First-principles data

## Mg7V (space group Fm-3m)
MACE-MPA-0 (machine-learned potential) results
remark: not the ground state
G_VRH: 19.84 GPa
Young's modulus (Voigt–Reuss–Hill average): 51.28 GPa
elastic constant C11: 52.02 GPa
elastic constant C12: 35.65 GPa
elastic constant C44: 35.37 GPa
Hill-averaged Poisson ratio: 0.292